DFT results

Ag3Te2 [P-421m] / r2SCAN+rVV10 / modulus of elasticity in shear: 9 GPa / elastic modulus (E): 26 GPa
Y3ZrN4 [Cmmm] / r²SCAN / E_form: -1.97 eV/atom
BeRh2O4 [Pnma] / HSE / calculated band gap: 2.80 eV
LuPtSi2 [Cmcm] / r²SCAN / average volume per atom: 17.4 Å³ per atom
high-temperature monoclinic bismuth phosphate / r2SCAN+rVV10 / mass density: 6.34 g/cc / E_compound − E_competing phases: 10 meV atom⁻¹ / E_coh per atom: 5.06 eV/atom; vs measured: density 6.323 g/cm³
monoclinic sodium hexafluoroscandate / HSE06 with independent particles, at 193 nm / HSE06 birefringence at 193 nm (if below the direct band gap): 0.007 / index of refraction at λ = 193 nm (HSE06, if hν is below the direct bandgap): 1.47
Hf7ZrO16 [P1], pair: Hf Zr / PET-MAD, in a cluster expansion on structures that the potential relaxed and DFT didn't / antisite concentration at 1000 K from a cluster expansion fitted to a machine-learned potential: 87.5 % / energy of ordering from the cluster expansion of a machine-learned force field: 0.0 meV atom⁻¹
Li2MnSnO4 [Pc] / HSE06, on the structure from r2SCAN, of the electrons alone, at long wavelengths / refraction index: 1.821 / birefringence: 0.048
LiTl5O8 [F-43m] / HSE / E_form: -0.69 eV/atom
Sr2Pd2Au15 [R-3m] / r²SCAN / ρ(300 K): 12.9 μΩ-cm
Sc3TiPd4 [P4/mmm] / r²SCAN / largest local moment: 0.55 μB / magnetization: 0.00 T / abs(P(EF)): 0.00 % / magnetic energy difference ΔE = E_other − EFM (lowest-energy other order): -7 meV per magnetic atom
La7Sn3N2 [Cmmm], gap: HSE06 / Meep, on PBEsol / mask ΔBF between two pitches: 14.0 nm / dense-line contrast of the mask: 93.5 %